Simulation summary

Q: What does r2SCAN on HSE06 geometries give for Sr on La's site next to a vacancy of O in hexagonal La2O3 (P-3m1) (charge 0, spin 1/2, on the O site with 6 La at a mean 2.73 Å, about Cs symmetry, nucleus: La with 6 O at 2.30 to 2.71 Å, 4.12 Å from the atom with the most spin, mean of 2 alike) (remark: the isotropic part lacks core polarization)?
A: The isotropic ¹³⁹La hyperfine coupling a is 141 MHz and the axial ¹³⁹La hyperfine coupling b (A∥ = a + 2b) is 21.5 MHz.